{"formula": "monoclinic HfO2", "sg": "P21/c", "case": "Y on Hf's site, net spin 2 μB at charge +1 and 1 μB at charge 0", "xc": "HISS", "remark": "the same atoms are lower as another defect; such values missed their lab check", "effective phonon energy ħΩ in charge state +1, along the +1/0 configuration coordinate [meV]": 26, "relaxation energy in charge state 0, from the equilibrium geometry of charge state +1 [eV]": 1.30, "Huang–Rhys factor in charge state 0, starting from the geometry of charge state +1": 40, "effective phonon energy ħΩ in charge state 0, along the +1/0 configuration coordinate [meV]": 28}
{"formula": "RuAl", "sg": "Pm-3m", "case": "in tension along [111], other stresses relaxed", "xc": "PBEsol", "remark": "past the first instability in r2SCAN", "true stress at 30% elongation [GPa]": 23.7}
{"formula": "sinoite (disilicon dinitride oxide)", "case": "Al_Si, charge-state-specific ground-state geometry", "xc": "HSE06", "remark": "not checked against measurements", "change in defect formation energy at -1.5% volumetric strain under hydrostatic deformation, charge state -1, Fermi level at the VBM [meV]": 113, "change in defect formation energy at +1.5% volumetric strain under hydrostatic deformation, charge state -1, Fermi level at the VBM [meV]": -114, "change in defect formation energy at -2% biaxial strain in the (001) plane for charge state -1, with the Fermi level at the VBM [meV]": 266, "change in defect formation energy at +2% biaxial strain in the (001) plane for charge state -1, with the Fermi level at the VBM [meV]": -276, "change in defect formation energy at -1% strain under uniaxial stress along [100], charge state -1, Fermi level at the VBM [meV]": 65, "change in defect formation energy at +1% strain under uniaxial stress along [100], charge state -1, Fermi level at the VBM [meV]": -71}
{"formula": "indium zinc oxide (amorphous, 1 In per 1 Zn)", "case": "Zn atom (bonded to 4 O; 2.53 Å from the defect) at interstitial H (charge -1; as a hydroxyl; nearest metals Zn at 2.5 Å, Zn at 2.6 Å, Zn at 2.7 Å, In at 2.8 Å and Zn at 3.0 Å)", "xc": "r2SCAN", "remark": "not checked against measurements; a learned potential made the glass; it may ionize in a larger cell; metals trap two of the electrons, and in HSE06 such forms are almost never as stable as charge +1; includes a lasting rearrangement of the glass; without the cell's charged background, about 0.2 eV higher per unit of positive charge; with the core hole its sign may differ", "Zn 1s BE shift (initial state only) vs. mean Zn BE of the defect-free film [eV]": -0.18, "ΔE_B(Zn 1s, initial state) with respect to the same site in the defect-free cell [eV]": -0.14}